Calculated properties

orthorhombic V₂Rh₃Ir₃ [Amm2, no. 38]; r2SCAN; closest V–Ir contact distance 2.65 angstrom; closest V–Rh contact distance 2.65 angstrom
orthorhombic Sc₄RhAu₃ [Pmmm, no. 47]; r2SCAN; g(EF) 0.65 per eV per atom
monoclinic Tl₃PuSb₂Te₆ [C2/m, no. 12]; r2SCAN+rVV10; number of 6s electrons per thallium atom in filled states 1.9; DOS-weighted average of E − E_VBM over occupied Tl 6s states -5.02 eV; number of 6p electrons per thallium atom in filled states 1.1; number of 6d electrons per plutonium atom in filled states 2.1; number of 5f electrons per plutonium atom in filled states 5.4; DOS-weighted average of E − E_VBM over occupied Pu 5f states -0.89 eV
orthorhombic MnNi₂ [Cmcm, no. 63]; r2SCAN; real permittivity ε′ at 633 nm -3.2; imaginary permittivity ε″ at 633 nm 22
Rb2KInH6 [Fm-3m]; r2SCAN; energy above the hull (EAH) 28 meV atom⁻¹; atomization energy per atom 2.05 eV atom⁻¹; mass per unit volume 3.04 g/cc
Ba3TiMoO8 [R3m]; r2SCAN with spin–orbit coupling; valence-band spin splitting 6 meV; conduction-band spin splitting 5 meV; conduction-band spin-splitting constant α 0.08 eV Å
FeNi8B2 [C2/m]; r2SCAN; largest sphere-integrated spin magnetisation 3.17 μ_B
orthorhombic Ti₆IrPd₅ [Immm, no. 71]; r2SCAN; largest sphere-integrated spin magnetisation 0.58 μ_B; altermagnetic stabilisation energy, min E_other − min EAM -21 meV per magnetic atom
monoclinic YAg₃F₇ [Cm, no. 8]; r2SCAN; volume per atom 15.1 Å3/atom
orthorhombic Sc₂NiPt₂Cu [Ibam, no. 72]; r2SCAN; total DOS at the Fermi energy calculated with SOC 0.45 per eV per atom; cohesive energy with SOC 5.27 eV atom⁻¹
hexagonal Sc₂Co₃Pd [P6₃/mmc, no. 194]; r2SCAN; average Bader charge of Sc 1.51 e; average Bader charge of Co -0.58 e; average Bader charge of Pd -1.29 e
orthorhombic CsTaMoO₆ [Imma, no. 74]; r2SCAN; formation enthalpy -2.59 eV atom⁻¹
tetragonal Pd₂RuO₆ [P4₂/mnm, no. 136]; r2SCAN; mass per unit volume 7.08 g/cc
cubic MoMnCo₂₁B₆ [F4̄3m, no. 216]; r2SCAN; average Bader charge of Mo 0.82 e; average Bader charge of Mn 0.71 e; average Bader charge of Co 0.06 e; average Bader charge of B -0.47 e
tetragonal Na₃Cl [P4/mmm, no. 123]; r2SCAN+rVV10; solar absorptance of an opaque sample 26 %; T_vis of a 10 nm film 68 %; hyperbolic window width 0.76 eV; average interband ε₂ between 800 and 2500 nm 3.3
BiPtSe [P213]; r2SCAN; imaginary part of the interband dielectric function at 3 eV 17; imaginary part of the interband dielectric function at 5 eV 8.7
monoclinic RbCuFe₂Br₈ [C2/m, no. 12]; r2SCAN+U+rVV10 shifted to the HSE06 gap; refractive index n (λ → ∞) 2.13; electronic dielectric constant 4.55; real refractive index (589 nm) 2.83; long-wavelength birefringence 0.175; optical birefringence at 589 nm 1.166; direct-transition absorption onset at α = 1 × 10⁴ cm⁻¹ 1.84 eV
monoclinic CaLa₅Se₆ [C2/m, no. 12]; r2SCAN+rVV10; average interband ε₂ between 800 and 2500 nm 6.9
monoclinic Na₃LiU₂S₆ [C2/m, no. 12]; r2SCAN; closest U–S contact distance 2.70 angstrom; closest Li–S contact distance 2.81 angstrom; closest Na–S contact distance 2.85 angstrom
tetragonal Ca₂HfPt₄Ga₃ [P4̄m2, no. 115]; r2SCAN; colour parameter L* 78; CIE a* 2; b* value 5; CIELAB chroma 6
monoclinic K₃GdF₆ [P2₁/c, no. 14]; r2SCAN; average Bader charge of K 0.90 e; average Bader charge of Gd 2.30 e; average Bader charge of F -0.83 e
Tc2SbO6 [C2/c]; r2SCAN; magnetic moment per atom 0.00 μ_B/atom
monoclinic Y₆As₅Te [C2/m, no. 12]; r2SCAN+rVV10; unscreened Drude ħω_p 3.27 eV; lowest-energy plasmon 0.97 eV; width of the transparency window above the plasmon 0.50 eV; solar absorptance of an opaque sample 64 %; T_vis of a 10 nm film 40 %; hyperbolic window width 0.00 eV
triclinic C₁₂H₈N₄O₉ [P1̄, no. 2]; r2SCAN+rVV10; number of 2p electrons per carbon atom in filled states 2.5; DOS-weighted average of E − E_VBM over occupied C 2p states -5.26 eV; number of 1s electrons per hydrogen atom in filled states 0.6; DOS-weighted average of E − E_VBM over occupied H 1s states -6.49 eV; number of 2p electrons per oxygen atom in filled states 4.5; DOS-weighted average of E − E_VBM over occupied O 2p states -3.46 eV